First-principles data

r2SCAN predicts that η-Nb4Ni2C has an ε_2^inter(0.5 eV) of 70, an ε_2^inter(0.75 eV) of 53, an ε_2^inter(1 eV) of 43, an ε_2^inter(1.25 eV) of 34, an ε_2^inter(1.5 eV) of 30 and an ε_2^inter(2 eV) of 23.
r2SCAN predicts that U2Mn2C3 (C2/m) has an ε_2^inter(3 eV) of 14 and an ε_2^inter(5 eV) of 12.
r2SCAN gives La3Ni2Ru (P4/mmm) an ε_2^inter(3 eV) of 15 and an ε_2^inter(5 eV) of 7.0.
r2SCAN predicts that orthorhombic Y6Pd5Ga (Cmmm) has an ε_2^inter(3 eV) of 6.2 and an ε_2^inter(5 eV) of 11.
r2SCAN gives YRh6As4 (P-6m2) an ε_2^inter(3 eV) of 15 and an ε_2^inter(5 eV) of 9.9.
r2SCAN predicts that monoclinic BaAuZn (C2/m) has an ε_2^inter(3 eV) of 6.2 and an ε_2^inter(5 eV) of 4.5.
r2SCAN gives orthorhombic Mg2Ag5Ga4 (Immm) an ε_2^inter(3 eV) of 11 and an ε_2^inter(5 eV) of 3.3.
r2SCAN gives FePd5Zn4 (P4/mmm) an ε_2^inter(0.5 eV) of 53, an ε_2^inter(0.75 eV) of 53, an ε_2^inter(1 eV) of 29, an ε_2^inter(1.25 eV) of 19, an ε_2^inter(1.5 eV) of 15 and an ε_2^inter(2 eV) of 12.
r2SCAN gives orthorhombic Sc5Ni6Al (Immm) an ε_2^inter(0.5 eV) of 89, an ε_2^inter(0.75 eV) of 29, an ε_2^inter(1 eV) of 13, an ε_2^inter(1.25 eV) of 8.5, an ε_2^inter(1.5 eV) of 7.2 and an ε_2^inter(2 eV) of 7.4.
r2SCAN gives orthorhombic CaAu (Pnma) an ε_2^inter(3 eV) of 7.4 and an ε_2^inter(5 eV) of 4.5.
r2SCAN gives orthorhombic LaGeSi (Immm) an ε_2^inter(3 eV) of 12 and an ε_2^inter(5 eV) of 7.9.
r2SCAN+rVV10 predicts that tetragonal Sr4SbAs2 (I-42d) has an ε_2^inter(0.5 eV) of 27, an ε_2^inter(0.75 eV) of 8.2, an ε_2^inter(1 eV) of 7.7, an ε_2^inter(1.25 eV) of 3.1, an ε_2^inter(1.5 eV) of 1.2 and an ε_2^inter(2 eV) of 0.17.
r2SCAN gives hexagonal ZrRhPt (P63/mmc) an ε_2^inter(3 eV) of 21 and an ε_2^inter(5 eV) of 17.
r2SCAN predicts that hexagonal LaAgCd (P-6m2) has an ε_2^inter(0.5 eV) of 68, an ε_2^inter(0.75 eV) of 64, an ε_2^inter(1 eV) of 43, an ε_2^inter(1.25 eV) of 34, an ε_2^inter(1.5 eV) of 24 and an ε_2^inter(2 eV) of 12.
r2SCAN predicts that Cu5Ge2 (R3m) has an ε_2^inter(3 eV) of 16 and an ε_2^inter(5 eV) of 7.0.
r2SCAN gives Zr2MnAl (P4/mmm) an ε_2^inter(3 eV) of 14 and an ε_2^inter(5 eV) of 7.9.
r2SCAN+rVV10 gives orthorhombic In3Se (Cmmm) an ε_2^inter(3 eV) of 18 and an ε_2^inter(5 eV) of 4.4.
r2SCAN gives tetragonal NpRh2Ge2 (I4/mmm) an ε_2^inter(3 eV) of 13 and an ε_2^inter(5 eV) of 8.3.
r2SCAN predicts that monoclinic Ca2Au7Sn2 (C2/m) has an ε_2^inter(3 eV) of 8.7 and an ε_2^inter(5 eV) of 5.1.
r2SCAN+rVV10 gives SrCa2P (R-3m) an ε_2^inter(0.5 eV) of 24, an ε_2^inter(0.75 eV) of 20, an ε_2^inter(1 eV) of 15, an ε_2^inter(1.25 eV) of 11, an ε_2^inter(1.5 eV) of 8.0 and an ε_2^inter(2 eV) of 4.2.
r2SCAN predicts that rhombohedral Y4MgZnAl2 (R-3m) has an ε_2^inter(0.5 eV) of 15, an ε_2^inter(0.75 eV) of 21, an ε_2^inter(1 eV) of 13, an ε_2^inter(1.25 eV) of 24, an ε_2^inter(1.5 eV) of 29 and an ε_2^inter(2 eV) of 25.
r2SCAN gives rhombohedral Au2GaAl (R3m) an ε_2^inter(3 eV) of 10 and an ε_2^inter(5 eV) of 3.6.
r2SCAN gives monoclinic YC2 (C2/m) an ε_2^inter(3 eV) of 7.4 and an ε_2^inter(5 eV) of 5.4.
r2SCAN predicts that orthorhombic Ba3Cu2Al9 (Immm) has an ε_2^inter(3 eV) of 13 and an ε_2^inter(5 eV) of 5.4.